{"formula": "unsupported (101) nanosheet comprising 8 cationic layers of orthorhombic Pca21-HfO₂", "case": "polar axis c, 1×2 cell, with 1 × (F⁻ added on the positive face and O replaced by F on the negative face) per 73 Å² cell", "xc": "r2SCAN on r2SCAN+rVV10 geometries", "remark": "not checked against measurements", "energy of the crystal that it was cut from relative to the bulk monoclinic (P21/c) phase [meV per cation]": 61.7, "vacuum level at the polarization's positive face minus that at its negative face [eV]": -1.48}
{"formula": "freestanding (001)-oriented tetragonal Hf₀.₅Zr₀.₅O₂ (P42/nmc) thin film with a thickness of 6 cation layers", "case": "indexed on a 3.6 × 3.6 × 5.2 Å cell, Hf and Zr in alternate planes, 2×1 cell, bare", "xc": "r2SCAN on r2SCAN+rVV10 geometries", "remark": "not checked against measurements", "energy of the crystal that it was cut from relative to the bulk monoclinic (P21/c) phase [meV per cation]": 113.7}
{"formula": "freestanding (100)-oriented tetragonal ZrO₂ (P42/nmc) thin film with a thickness of 8 cation layers", "case": "indexed on a 3.6 × 3.6 × 5.2 Å cell, with 1 H2O taken up on each face per 37 Å² cell", "xc": "PBEsol on r2SCAN+rVV10 geometries", "remark": "not checked against measurements", "energy of the crystal that it was cut from relative to the bulk monoclinic (P21/c) phase [meV per cation]": 78.7}